Computed values

[r2SCAN+rVV10] hexagonal K3As [#194]: density = 2.19 g/cm³, energy above competing phases = -95 meV/atom, cohesive energy = 1.93 eV/atom; vs observed: density 2.14 g/cm³ (hexagonal, calculated density)
[r2SCAN+rVV10] tetragonal Ca2Eu2Bi2O [#139] (remark: the magnetic order is undecided): magnetic moment = 2.0 μB per atom
[r²SCAN] LiAuGa [P-62m]: density = 9.43 g/cm³, cohesive energy = 3.07 eV/atom, states at Fermi level = 0.27 per eV per atom
[r2SCAN+D4] triclinic (C3NSCl3)2(Cl2) [#2]: magnetic moment = 0.0 μB per atom
[r²SCAN] rhombohedral Dy3ScS6 [#146]: density = 4.99 g/cm³, energy above competing phases = 33 meV/atom
[r²SCAN] rhombohedral LiMn2AsO6 [#146], element: Li: energy above rivals once emptied of Li = 78 meV per atom
[r²SCAN] tetragonal Fe3Co4Ge [#123]: formation energy = -0.2 eV per atom
[an optimally tuned hybrid (PBE-based, with a spin-orbit correction)] tetragonal SrHgF4 [#141]: calculated excess of the least direct gap over the band gap, by the optimally tuned hybrid = 0.00 eV